DFT results

GGA-PBEsol run on D023 ZrAl3, (100) facet, 8.0 Å thick film finished: mean distance to the nearest neighbour = 2.813 Å, distance between the film's outermost nuclei = 6.268 Å, shortest distance between two atoms = 2.775 Å
GGA-PBEsol run on wurtzite HgTe, (11-20) facet, 9.2 Å thick film finished: mean distance to the nearest neighbour = 2.764 Å, distance between the film's outermost nuclei = 7.299 Å, shortest distance between two atoms = 2.748 Å
r2SCAN meta-GGA run on MoO2 (space group Fd-3m), (001) surface, 4.1 Å film finished: mean distance to the nearest neighbour = 1.948 Å, distance between the film's outermost nuclei = 2.472 Å, shortest distance between two atoms = 1.918 Å
GGA-PBEsol run on bcc Fe (space group No. 229), (110) facet, 5.9 Å thick film finished: mean distance to the nearest neighbour = 2.412 Å, distance between the film's outermost nuclei = 3.983 Å, shortest distance between two atoms = 2.412 Å